TaTiNi2 (P4/mmm, no. 123) by PET-OMat-S (machine-learned potential) => c11 259.5 GPa, c12 112.0 GPa, c13 145.6 GPa, c33 226.6 GPa, c44 47.71 GPa
LaPtGaSi (Cmcm, no. 63) by MACE-MPA-0 (machine-learned potential) => ΔE_f -0.99 eV/atom